Simulation summary

* SrCaAuBi (F-43m), (111) surface, ending in half a plane of Au over Ca, from the bulk band edges: HSE electron affinity (EA) 2.78 eV
* Ca₂Ge₀.₆₂₅Si₀.₃₇₅O₄ (Pnma, #62), statistically disordered mixed crystal: r²SCAN cell volume per atom 14.2 A^3/atom
* beta-K2SO4-type barium orthosilicate, potassium dopant on a barium site, growth environment most conducive to this defect, lattice site 4c (0.34, 0.25, 0.92): r²SCAN with HSE06 band edges (remark: further charges may be stable) defect formation energy at mid-gap -1.12 eV
* ordered CdSe₀.₇₅S₀.₂₅ (Pmn2₁, #31), hydrogen interstitial, in the growth limit that most favours this defect: r²SCAN+rVV10 with HSE06 band edges (remark: further charges may be stable) formation energy in the +1 charge state with the Fermi level at the valence band maximum 0.44 eV, formation energy in the -1 charge state with the Fermi level at the valence band maximum 3.75 eV
* SnPO₃F (tin(II) monofluorophosphate) (P2₁/c, #14): r²SCAN+rVV10 exfoliation energy (E_exf) 20.8 meV/Å², E_exf 48 meV per atom, monolayer ionization potential 6.93 eV, monolayer EA 2.64 eV
* MgPt5P (P4/mmm), (101) surface, ending in half a plane of Pt over Pt and Pt: r²SCAN surface formation energy 1.96 J m⁻²
* Zn3V4(PO4)6 (P-1), (01-1) surface, ending in 2 O over P, VO2, PO, 2 O, V, PO2, ZnO and O, from the bulk band edges: r²SCAN+U electron affinity (EA) 5.10 eV
* Sr5Ag2Zn (I4/mcm), (110) surface, ending in half a plane of Sr2Zn2 over 2 Sr: r²SCAN direction-averaged surface stress (tensile positive) 0.3 N/m
* lithium manganese scandium sulfide LiMnSc₄S₈ (Cm, #8), neutral vacant lithium site, lithium chemical potential at its upper limit: r²SCAN formation energy without structural relaxation 3.37 eV, total magnetic moment change ΔM -1 μ_B
* BaRh₂Ge₄S₆ (Pbca, #61), oxygen dopant on a sulfur site, growth environment most conducive to this defect, lattice site 8c (0.01, 0.11, 0.96): r²SCAN with HSE06 band edges formation energy in the 0 charge state with the Fermi level at the valence band maximum 0.81 eV, formation energy in the -1 charge state with the Fermi level at the valence band maximum 2.63 eV, formation energy in the -2 charge state with the Fermi level at the valence band maximum 3.85 eV
* tetragonal strontium titanate (I4/mcm, #140), aluminum dopant on a titanium site: HSE (remark: sensitive to the host's soft mode; the perfect host can distort, which the reference lacks) (+1/−1) defect level above the top of the valence band 0.35 eV, (+1/−1) defect level below the bottom of the conduction band 3.04 eV
* (001)-oriented BaAg₂SiS₄ surface (I222, #23), terminated by Ag over 2 S, from the bulk band edges: HSE ionization potential 5.17 eV
* BN (boron nitride), Auᵢ diffusion, zinc-blende, charge state -1: CCSD(T) embedded in RPA+ (remark: this method missed its lab check) Em (3D) 5.75 eV
* cesium thulium zinc selenide CsTmZnSe₃ (Cmcm, #63), vacant thulium site, in the growth limit that most favours this defect: r²SCAN+rVV10 with HSE06 band edges (remark: further charges may be stable) formation energy in the +3 charge state with the Fermi level at the valence band maximum 2.22 eV, formation energy in the +2 charge state with the Fermi level at the valence band maximum 1.85 eV, formation energy in the +1 charge state with the Fermi level at the valence band maximum 1.67 eV, formation energy in the 0 charge state with the Fermi level at the valence band maximum 2.40 eV, formation energy in the -1 charge state with the Fermi level at the valence band maximum 3.10 eV, formation energy in the -2 charge state with the Fermi level at the valence band maximum 4.10 eV
* Sr₂YTaO₆ (strontium yttrium tantalate) (P2₁/c, #14), fluorine dopant on an oxygen site, site multiplicity 4, Wyckoff letter e, coordinates 0.18 0.02 0.27: r²SCAN with HSE06 band edges (remark: further charges may be stable) E_ZPL (hole capture, initial charge 0) 4.92 eV, relaxation energy for hole capture in charge state 0 1.05 eV, mean energy of the phonons coupled to hole capture by a centre of charge 0 78 meV, lower bound on the HR factor for hole capture at charge 0 13.5, ΔEb (classical, nonradiative hole capture, q = 0) 3.55 eV, luminescence peak if a centre of charge 0 captures a hole radiatively 3.87 eV
* ordered Sr₂.₅Ca₀.₅AlO₄F (Fmm2, #42), chlorine dopant on an oxygen site, 16e (0.14, 0.15, 0.83), under optimal growth conditions for forming this defect: r²SCAN with HSE06 band edges defect formation energy at mid-gap 1.76 eV